Calculated properties

r2SCAN gives MgSc2SnO6 (R3) a stiffness coefficient c15 of -1.8 GPa.

r2SCAN gives BaRh2Si9 (C2/c) an average volume per atom of 17 Å^3/atom.

r2SCAN predicts that Y2RhGa3 (P63/mmc) has an average volume per atom of 19 Å^3/atom.

r2SCAN predicts that Zn2Ag2La (I4/mmm) has a shortest Ag–Zn bond length of 2.60 angstrom and a shortest La–Ag bond length of 3.40 angstrom.